formula; symmetry; theory; formation energy referenced to the P63mc phases of ZnO and MgO [meV per atom]
MgZn5O6; P31m; optB88-vdW; -11.93